Calculated properties

trigonal Sn2S3Te in P-3m1, (0001) plane strained biaxially by +1% by DD-r2SCANH → theoretical direct band gap 1.436 eV
cubic MgHfF6 in Fm-3m by HSE06 → formation energy -3.94 eV atom⁻¹